DFT results

orthorhombic CuSiSO2 in Pmc21 was studied in HSE06+D3(BJ) (remark: doubtful: the cell and its end members may not have kept one structure), where its energy of mixing from CuSiO3 and CuSiS3 in the Pmma structure equals 77.51 meV/atom.